DFT results

a Si dangling bond (backed by three N) with P in place of the Si near the interface of Si3N4 on the polar faces of GaN, 5.1 Å into the amorphous Si3N4 from interface 2, the N face, (000-1), of GaN against Si3N4 / HISS (remark: one site in one model; not checked against measurements) / passivation reaction energy (negative if exothermic) exchanging atoms with black P and Si (Fermi level at mid-gap of GaN) -0.16 eV
P replacing the dangling-bond Si (backed by two Si and one O) near HfSiO4 on Si(001), 0.6 Å into the Si from interface 2, the lower (001) face of Si against HfSiO4 / HSE06 (remark: one site in one model; not checked against measurements) / passivation reaction energy (negative if exothermic) exchanging atoms with black P and Si (Fermi level at mid-gap of Si) -0.44 eV